Simulation summary

LuScP₂ [P4/mmm], (110) surface, 8.2 Å film / GGA-PBEsol / work function φ: 4.12 eV
GaBNAs [Pmn21] / r²SCAN / enthalpy of formation: -0.34 eV per atom
cubic SrTiO₃ [Pm3̄m], neutral Ti vacancy (V_{Ti}), 35-atom cell / r²SCAN (remark: doubtful) / M_tot per cell: 4 μB
TlBiTe2 [R-3m], (11-20) surface, 11.2 Å film / PET-OMat-S (machine-learned potential) / surface formation energy: 0.33 J/m2
Cd₃TeSe₂ [Cmc2₁] / r²SCAN / average electron effective mass: 0.09 mₑ
NaBeSb [P6₃/mmc], Ga at the Be position (Ga_{Be}), under -1.6% of biaxial strain in the (0001) plane, 1 in 8 / r²SCAN (remark: doubtful) / M_tot per cell: 0.981 μB
TiAsCl, two-dimensional structure / DFT-LDA (remark: doubtful) / ionization energy: 5.23 eV
TaW2 [Fmmm], (001) surface, 6.7 Å film / GGA-PBE (remark: doubtful: it includes the strain energy of another functional's geometry) / surface formation energy: 3.36 J/m2